DFT results

Within PBEsol ΔSCF on r2SCAN+rVV10 geometries, a surface In atom (bonded to 5 O, and to Cl of the adsorbate; 1.6 Å below the adsorbate-free surface's top heavy atom) beside reacted HCl (split into Cl (on In) and H (on O)) on fluorinated bixbyite In2O3(111), with 3.4 bridging F per nm² (coverage 0.56 per nm²) (remark: its lab check passed, but had no case like this; its calibration, in a metal, may not carry over; other products may be lower) is found to have an EB(In 3d5/2) (adsorbate-free surface E_vac = 0, calibrated to one experimental line) of 450.58 eV. Within r2SCAN+rVV10, layered hexagonal (held flat) AlN with Ca on 16.7% of the cation sites and Ti on 16.7% of the cation sites (clamped to the wurtzite phase's (0001) plane at -3% biaxial strain, one quasi-random Al32Ca8Ti8N48 cell) (remark: not checked against measurements) is found to have a total energy difference with respect to the wurtzite-phase film of 546.7 meV per formula unit. Within PBE0-D3(BJ)/SMD//B3LYP-D4, HF₂⁻-mediated Ge–O bond scission in the SiGe model cluster Ge(SiH₃)₃-OH in water (explicit solvation by 3 further H2O, 1 mol dm⁻³ etchant, by an associative mechanism) (remark: this method missed its lab check) is found to have a Gibbs free energy of the reactant complex relative to the separated reactants at 25 °C of 18.9 kJ/mol, a Gibbs activation energy ΔG‡ of TS1 measured from the separate reactants (2 H transfers with formation of the Ge-F bond, 25 °C) of 52.2 kJ/mol, a G_rel of the intermediate (adduct, 25 °C, separated reactants as reference) of 29.9 kJ/mol and a G(product complex) − G(separated reactants) at 25 °C of 8.8 kJ/mol. The Mg–vacancy complex (Mg_Al–V_N) in wurtzite AlN (charge -1, spin 1/2, about Cs symmetry, nucleus: N with 4 Al at 1.88 to 1.90 Å, 1.9 Å from the atom with the most spin) was studied in DFT-HSE06, where its isotropic hyperfine parameter A_iso of ¹⁴N equals 25.6 MHz, its nitrogen-14 anisotropic hyperfine parameter (A∥ − a)/2 equals 2.34 MHz, its e²Qq/h (¹⁴N) equals -0.07 MHz, its Voronoi spin population of the atom equals 0.053 electrons, its integrated s spin density inside the atomic PAW sphere equals 0.008 electrons and its Np↑ − Np↓ in the atom's PAW sphere equals 0.029 electrons. a single Y adatom on clean GaN(10-10) was studied in transition-state theory on HSE06//r2SCAN+rVV10 with r2SCAN+rVV10's prefactor (remark: the same calculation in r2SCAN+rVV10 missed its lab check on barriers; the adatom is metastable, as it's lower once it enters or rearranges the surface), where its per-path rate constant for hopping in the direction with the second-lowest barrier at 25 °C equals 5.4e-38 s⁻¹, its per-path rate constant for hopping in the direction with the second-lowest barrier at 100 °C equals 6.4e-28 s⁻¹, its per-path rate constant for hopping in the direction with the second-lowest barrier at 250 °C equals 2e-16 s⁻¹ and its per-path rate constant for hopping in the direction with the second-lowest barrier at 400 °C equals 4.6e-10 s⁻¹. Within harmonic transition-state theory on r2SCAN+rVV10//rev-vdW-DF2, CH₃CHCH₂* → CH₃CHCH* + H* on Al/Ru-terminated RuAl(110) (remark: the same calculation in rev-vdW-DF2 missed its lab check on barriers; the slab's lower magnetic state isn't used) is found to have a log10(kf/s⁻¹) at 200 °C of 11.5, a log10(kf/s⁻¹) at 300 °C of 11.8, a log10(kf/s⁻¹) at 400 °C of 12.1, a base-10 logarithm of the per-site reverse rate constant in s⁻¹ at 300 °C and unit coverages of 8.1 and a reactive sticking coefficient at 300 °C (log10) of 0.0. Within r2SCAN+rVV10, the etch step *AsH + HF(g) → F (on 1 In) + *AsH-H (HF splitting its H-F bond; once the site has reacted with 1 HF) on pristine InAs(110) (simulation box with 1.57 nm² in-plane area) (remark: the saddle covers only a later part of the step; charges from the smooth valence density) is found to have a total Bader charge of the gas-derived atoms at the transition state of -0.52 e. The etch step (*O)2SiF2 + H2O(g) → (*O)SiF2(OH) + *OH (H2O breaking the Si-O back bond; once the site has reacted with 1 HF) on amorphous SiO₂ with 1.4 × 10¹⁴ free OH groups/cm² (reacting Si: initial d(Si-F) = 1.58, 1.58 Å, d(Si-O) = 1.59, 1.61 Å, 1.61 Å bond broken, 1.45 nm² supercell) was studied in transition-state theory on r2SCAN+rVV10 (remark: this method missed its lab check on barriers; one patch of a glass that a learned potential made; one site of one small amorphous model; the surface is metastable, as it has a lower form), where its log10 of the rate of passage through the TS in s⁻¹ per free site from the gas-phase reactant at 1 Torr and 25 °C equals -9.1, its log10 of the rate of passage through the TS in s⁻¹ per free site from the gas-phase reactant at 1 Torr and 250 °C equals -4.5, its log10 of the rate of passage through the TS in s⁻¹ per free site from the gas-phase reactant at 1 Torr and 600 °C equals -1.9, its log₁₀ of the surface reaction rate constant k (s⁻¹) from the adsorbed state at 25 °C equals -6.3, its log₁₀ of the surface reaction rate constant k (s⁻¹) from the adsorbed state at 250 °C equals 1.5 and its log₁₀ of the surface reaction rate constant k (s⁻¹) from the adsorbed state at 600 °C equals 5.7. Within HSE06 on r2SCAN geometries, an O atom (bonded to 2 In and 1 Zn at 1.95 to 2.08 Å) in amorphous In-Ga-Zn oxide (In:Ga:Zn = 2:3:1) (defect-free, quenched sample 7) (remark: such values missed their lab check; a learned potential made the glass) is found to have an oxygen-17 quadrupolar coupling C_Q of 5.64 MHz. A Be atom occupying a Zr lattice site in ZrB₂ (P6/mmm, hexagonal) (element-rich limits at μi = μi(pure element) or where a vacancy formation energy reaches zero, other compounds neglected) was studied in optB86b-vdW on r2SCAN geometries (remark: not checked against measurements; may not be converged with the cell's size), where its heat of solution of bulk beryllium at the Zr-rich limit equals 4.46 eV and its heat of solution of bulk beryllium at the B-rich limit equals 1.30 eV. The Ti–Y complex (Ti_Zr–Y_Zr) in monoclinic ZrO₂ (ground-state configuration in each charge state) was studied in DFT-HSE06 (remark: the pair may not be bound; not checked against measurements), where its relaxation volume at charge -2, Fermi level at the top of the valence band equals 4.6 Å^3 and its defect relaxation volume in charge state -2 at EF = E_CBM equals 5.8 Å^3. Within harmonic transition-state theory on rev-vdW-DF2, CH₃CH(CH₃)OH(ads) → CH₃C(CH₃)OH(ads) + H(ads) on Ru(0001) with 1.3 nm⁻² of preadsorbed hexafluoroacetylacetonate (1.59 nm² cell, hfac: hexafluoroacetylacetonate) (remark: this method missed its lab check on clean surfaces' barriers; any barrier to entering the layer is left out; may be too fast, as any rise to the separated fragments isn't counted) is found to have a log10 γ (reaction probability per gas-phase collision with the surface, no blocking by the layer, 300 °C) of -0.2. wurtzite AlN in which Si replaces 2.08% of the cations and C replaces 2.08% of the anions (fully relaxed, one Al₄₇SiCN₄₇ SQS, uniform switching through the layered hexagonal (P6_3/mmc) structure) was studied in DFT-r2SCAN (remark: the same calculation in r2SCAN+rVV10 missed its lab check; real films switch at far lower fields), where its intrinsic Ec from the steepest slope of the path (forward) equals 32.9 MV/cm and its backward-switching intrinsic Ec, from the steepest gradient of the energy–polarization path equals 32.7 MV/cm. Within DFT-HSE06, F on O's site next to Zn on Ga's site in beta-Ga2O3 (C2/m) (charge +1, spin 1/2, on the Ga site with 4 O at a mean 1.84 Å and the O site with 3 Ga at a mean 1.91 Å, about C1 symmetry, nucleus: Ga with 6 O at 1.92 to 2.07 Å, 2.03 Å from the atom with the most spin) is found to have a Voronoi spin population of the atom of -0.005 electrons, an integrated s spin density inside the atomic PAW sphere of -0.003 electrons and a Np↑ − Np↓ in the atom's PAW sphere of -0.005 electrons. Within transition-state theory on r2SCAN+rVV10, the etch step (*Si)2(*SiBr)SiBr + MeOH(g) → (*Si)2(*SiBr)Si(OCH3) + HBr(g) (MeOH replacing Br) on Si(100)-(2×1), with one Br on each dimer atom (1.18 nm² cell) (remark: this method missed its lab check on barriers) is found to have a log10 of the rate of passage through the TS in s⁻¹ per free site from the gas-phase reactant at 1 Torr and 25 °C of -11.3, a log10 of the rate of passage through the TS in s⁻¹ per free site from the gas-phase reactant at 1 Torr and 250 °C of -6.2, a log10 of the rate of passage through the TS in s⁻¹ per free site from the gas-phase reactant at 1 Torr and 600 °C of -3.4, a log₁₀ of the surface reaction rate constant k (s⁻¹) from the adsorbed state at 25 °C of -5.3, a log₁₀ of the surface reaction rate constant k (s⁻¹) from the adsorbed state at 250 °C of 1.1 and a log₁₀ of the surface reaction rate constant k (s⁻¹) from the adsorbed state at 600 °C of 4.5. An ordered monolayer of the carboxylic acid C11H5F17O2 (R-COOH → RCOO* + H*, R = 1H,1H,2H,2H-perfluorodecyl, H* on a surface anion) on clean rutile GeO₂ (110) surface (2.8 molecules/nm², 1 per cell) was studied in rev-vdW-DF2 (remark: this kind of calculation missed its lab check; sensitive to the slab's thickness), where its SAM thickness (uncoated surface's top atom to molecules' top atom, H atoms excluded) equals 11.0 Å.